Simulation summary

Q: What does r2SCAN meta-GGA give for Mo6Co7 [R-3m]?
A: The formation energy is 0.08 eV/atom.

Q: What does r2SCAN+rVV10 give for TiIrS₄ [P2/m]?
A: The formation energy is -0.91 eV/atom.